DFT results

r2SCAN+rVV10 gives single Ti atom on unsupported single-vacancy (SV) graphene, one C removed and the 3 vacancy-edge atoms exchanged for N (where it lands) (remark: the spin state depends on the k-mesh) a Hirshfeld spin moment of Ti of 1.57 μB and a total magnetization of 1.97 μB.
r2SCAN+rVV10 predicts that Ti (single atom) / free-standing pristine 1L InSe (where it lands) (remark: the spin state depends on the k-mesh) has a Hirshfeld spin moment of Ti of 2.56 μB and a total magnetization of 4 μB.